Calculations on rutile-phase TiO₂ with 1 substitutional Si on the Ti sublattice per 8-formula-unit supercell (epitaxial (110) film fully strained on IrO₂, monoclinic Cm phase) with r²SCAN+rVV10 (remark: not checked against measurements; for one orientation of the dopants) yield a mean bond length of Ti of 1.928 Å, a shortest bond of Ti of 1.778 Å, an effective coordination number of Ti of 4.9, a largest displacement of Ti from its ideal site of 0.29 Å, a mean bond length of Si of 1.765 Å and a shortest bond of Si of 1.700 Å. Calculations on the gas-phase reaction [Rh(CO)4]2 → 2 Rh(CO)4 with a collision-limit estimate on ωB97M-V//PBE0-D3(BJ) (remark: not checked against measurements; unsure, as CCSD(T) disagrees; the dimer is a loose pair) yield a log10 of an upper bound on the high-pressure rate constant in s⁻¹ (200 °C) of 2.6, a log10 of an upper bound on the high-pressure rate constant in s⁻¹ (300 °C) of 5.7 and a log10 of an upper bound on the high-pressure rate constant in s⁻¹ (400 °C) of 7.8. With HSE06, we obtain for a peroxide defect formed by hole self-trapping (charge state +2) in a-In₂O₃ (located within a few Å of an O atom contributing to the VBM, whose bonds to In were originally 2.09, 2.15 and 2.25 Å long) (remark: a learned potential made the glass; not checked against measurements, and a related check on crystals missed; one site in one model) a transition level below conduction band (+2/0) of 1.04 eV and a transition level above valence band (+2/0) of 1.09 eV. With RPBE//rev-vdW-DF2, we obtain for the bond scission of adsorbed CH₂CHCH that gives CH₂CHC* and H* on iridium (211) an activation barrier from the adsorbed reactant of 0.97 eV.